Q: What does HSE06 at r²SCAN's lattice give for a Mg atom occupying a Ga lattice site (MgGa) in hexagonal GaN (-1 charge state, C_3v configuration)?
A: The mean separation of the defect's magnesium atom from 4 neighbouring nitrogen atoms is 2.038 Å.